Simulation summary

We ran HSE06 on Cu2MgSSiTe3 in Cm and found that its cell volume per atom is 25 Å^3/atom.
We ran HSE06 on AlS6WY in P312 and found that its calculated bandgap energy is 0.5 eV.
We ran r2SCAN on AlAsPSc in R3m (+1% (11-20) biaxial strain) and found that its ε(0) is 11.
We ran PET-OMat-S (machine-learned potential) on Al2Cu3Ni in P-3m1 and found that its ΔH_f is -0.1 eV/atom.
When MoO12W3 in Pm (-0.8% (001) biaxial strain) is calculated with HSE06 (remark: without LO-TO splitting), the highest optical phonon frequency at Γ is 1089 cm^-1.
When Ge2TaV2W in P4mm is calculated with r2SCAN (remark: without LO-TO splitting), the highest optical phonon frequency at Γ is 333 cm^-1.
We ran PET-OMat-S (machine-learned potential) on Ga4NP2Sb in P3m1 and found that its cell volume per atom is 20 Å^3/atom.
We ran r2SCAN on KLiO2Tl2 in Cm and found that its ΔH_f is -1.1 eV/atom.
When AuPSr2 in Fm-3m is calculated with WC, the min. optical phonon freq. at Γ (imag. as negative) is 81.23 cm^-1.
When Au4BrClCs6 in I4/mmm is calculated with PBEsol (remark: without LO-TO splitting), the highest optical phonon frequency at Γ is 103 cm^-1.
When In2Al3N5 in R-3m (at 7.5 GPa) is calculated with PET-OMat-S (machine-learned potential), the cell volume per atom is 10 Å^3/atom.
We ran r2SCAN on CuGaIr2 in Fm-3m (fixed Ir2CuAl cell) and found that its near-Fermi-level density of states (DOS, window half-width ≈ 0.2 eV) is 0.900 states/eV per atom and its Fermi velocity averaged over the Fermi surface is 4.096 10⁵ m/s.